r2SCAN predicts that MnFe₃Pt₁₂ (space group Im3̄m) (remark: not the ground state) has an elastic stiffness constant C44 of 119.0 GPa, a largest atomic spin magnetic moment of 4.190 Bohr magnetons, an isotropic Poisson ratio (VRH) of 0.328, a longitudinal acoustic velocity (polycrystalline average) of 4.524 km/s, a polycrystalline shear wave velocity of 2.287 km/s and an elastic-constant Debye temperature TD of 311.1 K.
CAM-B3LYP gives C₂₀H₂₄N₄O₁₀ (space group P1̄) a computed Eg^dir of 5.913 eV.
HSE06 gives Ta₂VSnSe₈ (space group P3m1) a magnetic moment per atom of 0.09 Bohr magnetons per atom.
r2SCAN predicts that Ti5Ir6Al (space group Immm) has a cell volume per atom of 14.6 Å3/atom.
MS-PBEl predicts that rock-salt HgO (space group Fm-3m) (started as rocksalt) has an electronic density of states near the Fermi level (within about 0.2 eV) of 0.400 states/eV per atom and a mean Fermi speed of 3.103 10⁵ m/s.
r2SCAN+D3(BJ) predicts that Nb2GeSe2 (space group R-3m) (-3.6% uniaxial strain along [1-100], other dimensions held) has a nearest-neighbor distance averaged over all atoms of 2.561 Å, a shortest center-to-vertex distance in the Se coordination polyhedron of 2.615 Å and a longest Se–neighbour distance in the first coordination sphere of 2.625 Å.
BLYP predicts that Ti4CoCu3 (space group Pmm2) (on the lattice of Sc4CoCu3) has an electronic density of states near the Fermi level (within about 0.2 eV) of 1.392 states/eV per atom.
PET-OMat-S (machine-learned potential) predicts that TiV₂NiSi₂ (space group R3̄m) (under biaxial strain of -3% in the (0001) plane) has an elastic strain energy of 13.07 meV/atom and a direction-averaged in-plane stress σip (positive for tension) of -4.709 GPa.
vdW-DF2 gives Al₄Zr₂C₅ (space group R3̄m) (under biaxial strain of +0.75% in the (101̄0) plane) a computed band-gap energy of 0.00 eV.
M11-L predicts that VS (space group I4₁md) (lattice parameters set to NbS values) has a computed band-gap energy of 0.00 eV.
r2SCAN+SOC predicts that La2BiTe (space group Cmme) has a cell volume per atom of 35.5 Å3/atom.
PET-OMat-S (machine-learned potential) gives FeNi₅ (space group Cmmm) a min. optical phonon freq. at Γ (imag. as negative) of 183.0 cm^-1.
PET-OMat-S (machine-learned potential) predicts that ZrCrRh₂ (space group Pmmm) has a GH of 64.24 GPa, an E_VRH of 170.4 GPa, a frequency of the highest optical mode at Γ in the computed cell of 217.6 cm^-1, an isotropic Poisson ratio (VRH) of 0.326, a longitudinal acoustic velocity (polycrystalline average) of 5.231 km/s and a polycrystalline shear wave velocity of 2.656 km/s.
PBEsol gives Fe2CoPt2Ni (space group P4mm) a polycrystalline shear wave velocity of 2.834 km/s and an elastic-constant Debye temperature TD of 406.0 K.
r2SCAN predicts that LiZrIrSi (space group F-43m) has a cell volume per atom of 14.8 Å3/atom.
LDA gives Rh₂Co (space group C2/m) a computed band-gap energy of 0.00 eV.